We ran r2SCAN, averaged at 300 K on tetragonal TlLa₅Te₈ [I4̄, No. 82] and found that its mean hole mass is 0.997 mₑ.

When tetragonal AgBiF₄ [I4₁/amd, No. 141] is calculated with r2SCAN+rVV10, the formation energy is -2.15 eV/atom.

When monoclinic In₂Te₂Se [Cc, No. 9] is calculated with r2SCAN+rVV10, the mean electron effective mass is 0.16 m_e.

When KHTeO3 [P21] is calculated with r2SCAN, the density is 3.58 g/cm³, the energy above competing phases is 43 meV/atom and the cohesive energy is 3.66 eV/atom.

When RbNaO [P4/nmm] is calculated with r2SCAN (remark: without LO-TO splitting), the highest zone-center phonon frequency is 308 cm-1.

We ran r2SCAN+rVV10 on trigonal ScAgCdP₂ [P3m1, No. 156] and found that its density is 5.68 g/cm³ and its cohesive energy is 3.79 eV/atom.

We ran PBEsol on hexagonal LaRh₃Al₂ [P6/mmm, No. 191] and found that its net magnetic moment is 0.00 μB/atom.

We ran r2SCAN on tetragonal Au₂Ga₂Sn [I4/mmm, No. 139] and found that its width of the hyperbolic range of photon energy is 0.00 eV, its chroma C* is 3, its lightness L* is 89, its redness a* is 3, its yellowness b* is 0.00 and its least plasma energy over polarisations is 6.19 eV.

We ran r2SCAN on Al2Sn4O7 [P-3m1] and found that its net magnetic moment is 0.00 μB/atom.

When monoclinic Sr₄N₂Te [C2/m, No. 12] is calculated with r2SCAN, the formation energy is -1.04 eV/atom.

When tetragonal Na₅LaW₄O₁₆ [I4₁/a, No. 88] (temperature: 300) is calculated with r2SCAN, the share of the heat-carrying phonons' scattering that is by four-phonon collisions at 300 K by the Boltzmann equation in r2SCAN is 20 % and the free path beyond which half of the heat is carried at 300 K by the Boltzmann equation in r2SCAN is 4.4 nm.

We ran HSE06 on monoclinic GaAl₂AsS₃ [Cm, No. 8] and found that its calculated least direct gap is 2.22 eV.

When La2Cu2I [P63/mmc] is calculated with r2SCAN+rVV10, the density is 6.51 g/cm³, the energy above competing phases is -51 meV/atom, the cohesive energy is 4.31 eV/atom and the states at Fermi level is 0.66 per eV per atom.

When cubic ScRhZnSn [F4̄3m, No. 216] is calculated with r2SCAN, the net magnetic moment is 0.00 μB/atom.

When TeO2 [P21/c] is calculated with r2SCAN+rVV10, the static dielectric constant is 18.3. When TeO2 (paratellurite, P41212) is measured, the static permittivity is 23.44 (single crystal, 300 K).

We ran r2SCAN on monoclinic BAsO₃ [Cc, No. 9] and found that its density is 3.44 g/cm³, its energy above competing phases is 52 meV/atom and its cohesive energy is 5.37 eV/atom.